DFT results

HSE06-D3(BJ)//r²SCAN+rVV10 gives the reaction HfH* + F* + SiH4(g) → HfH2* + SiH3F(g) at a top Hf atom (originally bonded to 6 F; already out on the surface, 6.3 Å from its lattice site) on fluorinated m-HfO2(-111) with 18.3 F/nm² (in a rebuilt form of the surface, 1.31 nm² cell) (remark: not checked against measurements; includes a rearrangement of the surface; the surface has many rebuilt forms, and lower ones may exist; the surface is metastable, as it has a lower form) a reaction energy for uptake of the ligand of 0.94 eV. RPBE//r²SCAN+rVV10 predicts that the reaction Al(NH2)2* + F* + NH3(g) → Al(NH2)3* + HF(g) at the added Al atom (originally bonded to 5 F) on α-AlF3(01-12) with a single AlF3 ad-unit (1.92 nm² cell) (remark: not checked against measurements) has a reaction energy for uptake of the ligand of 0.70 eV. RPBE//r²SCAN+rVV10 gives the reaction Sn(HCOO)3* + F* + HCOOH(g) → Sn(HCOO)4* + HF(g) at a top Sn atom (originally bonded to 5 O and 1 F) on fluorinated rutile SnO2(110) slab with 9.3 surface F per nm² (1.29 nm² cell) (remark: not checked against measurements; a state may be metastable; sensitive to the slab's thickness) a reaction energy for uptake of the ligand of 0.98 eV. RPBE//r²SCAN+rVV10 gives the reaction Ga(acnac)* + F* + Hacnac(g) → Ga(acnac)2* + HF(g) (acnac = 4-iminopent-2-en-2-olate) at a top Ga atom (originally bonded to 5 F) on GaF3(01-12) at its fivefold site (2.01 nm² cell) (remark: not checked against measurements; a state may be metastable) a reaction energy for uptake of the ligand of 2.23 eV. rev-vdW-DF2//r²SCAN+rVV10 gives the reaction Zr(tfac)* + F* + Htfac(g) → Zr(tfac)2* + HF(g) (tfac = trifluoroacetylacetonate) at the added Zr atom (originally bonded to 6 F) on β-ZrF4(100) with one added ZrF4 unit (1.54 nm² cell) (remark: not checked against measurements) a reaction energy for uptake of the ligand of -0.32 eV.